Calculated properties

Task: estimate the PBEsol result for orthorhombic Ag2 Ca1 Se4 Si1 (100) [I222, no. 23] (14.1 Å slab).
Answer: EA 4.4 eV

Q: What does HSE06 give for monoclinic Bi3 Se3 Te1 (010) [P21/m, no. 11] (8.1 Å slab)?
A: The EA is 4.2 eV.

Q: What does r2SCAN give for a sheet of Ti2Mo3S10 [Cm] (1 layer)?
A: The EA is 6.2 eV.

Task: estimate the PBEsol result for the (010) surface of Pb2HgO2Cl2 [C2/m] (7.8 Å film).
Answer: EA 3.2 eV

Task: estimate the LDA result for a sheet of monoclinic P2 Pd1 S6 [C2, no. 5] (N = 2 layers).
Answer: EA 5.5 eV

Task: estimate the HSE06 result for monoclinic Cu1 Ni1 O2 (100) [C2/m, no. 12] (7.2 Å slab) (remark: doubtful: this k-mesh is coarse for a metal).
Answer: EA 3.3 eV

Task: estimate the rVV10 result for a sheet of tetragonal Cl1 Fe1 O4 W1 [P4/nmm, no. 129] (N = 2 layers) (remark: not the ground state).
Answer: EA 6.9 eV

Q: What does r2SCAN give for the (110) surface of ZrCuGaSe3 [Cmcm] (10.8 Å film)?
A: The EA is 4.2 eV.